Formula; Space group; System; Method; Remark; Result; experiment
Co (cobalt); P6_3/mmc, hexagonal; (10-10) slab, unreconstructed, terrace ending in a close pair of planes; DFT-PBEsol; not checked against measurements; γ_surf 2.69 J m-2; Co (Fm-3m): mean surface energy = 1.95 J/m² (solid at melting point)
freestanding HfO2 membrane with (001) faces and 2 cation layers, derived from the polar oIII polymorph (Pca2_1); -; polar axis c, with 1 × (OH⁻ added on the positive face and H⁺ added on the negative face) per 26 Å² cell; one-shot HSE06 on r2SCAN+rVV10 orbitals and geometries; "not checked against measurements; it may have no barrier to the lower form; only metastable"; "γ_surf (mean of both faces, relative to the crystal and free H2O at 0 K) 1.15 J m-2; total energy referenced to the bulk monoclinic (P21/c) crystal and isolated H2O molecules at T = 0 K 1010.3 meV per cation"; -